When W on C's site in 4H-SiC in P63mc (4H polytype, hexagonal (h) C site, charge +2, W relaxed off the site, like an interstitial beside a vacancy, no free-carrier scattering, 1e20 defects/cm³, averaged over directions) is calculated with PBEsol (partly with r2SCAN force constants) + T-matrix and Boltzmann transport (remark: the same calculation in r2SCAN missed its lab check on dopants that give free carriers; the defect's scattering is probably a little low; from a small supercell, whose images affect the defect strongly), the lattice thermal conductivity κL at 300 K including only the force-constant perturbation of the defect is 136 W/mK.
We ran LAK on r2SCAN geometries on InAs (F-43m) with Ca on 1.56% of the In sites (2.8×10²⁰ cm⁻³) (periodic array of neutral dopants, at the undoped r2SCAN+rVV10 lattice, no spin-orbit coupling) (remark: not checked against measurements) and found that its change in VBM energy due to doping, with the host atom cores as reference is 0.016 eV, its VBM spectral weight is 97 %, its percentage contribution of calcium to the valence band maximum (VBM) is 1.1 %, its energy shift of the bottom of the conduction band on doping, with the cores of the host atoms lined up is 0.054 eV, its unfolded spectral weight of the conduction band minimum is 96 % and its percentage contribution of calcium to the conduction band minimum (CBM) is 0.1 %.
When a suspended (101̄0)-oriented film, 0.37 nm in thickness, of tantalum disilicide (TaSi₂) in P6₂22, hexagonal (5-layer slab, Si-terminated on both sides, outermost Si–Si interlayer spacing 0.66 Å before relaxation) is calculated with RPBE on rescaled r2SCAN geometries (remark: not checked against measurements), the per-atom excess energy E_exc vs. bulk (0 K, extra atoms vs. diamond Si) is 0.747 eV per atom and the excess energy per unit nominal surface area at 0 K with diamond-structure silicon as the reference for surplus atoms is 1.50 J/m^2.
When a top Ag atom (originally bonded to 4 Cl) carrying 1 Me2amd (the surface has 1 Cl fewer; Me2amd = N,N'-dimethylacetamidinate) on AgCl (100) (1.81 nm² surface cell) is calculated with r2SCAN+rVV10 (remark: the whole slab distorted, so it may not be the real surface), the Bader partial charge on the silver atom is 0.55 e, the net Bader charge of all ligands is -0.32 e, the outward atomic displacement of Ag is -0.05 Å, the shortest bond length between the Ag atom and the surface is 2.50 Å and the number of unbroken bonds between the Ag atom and the surface is 2.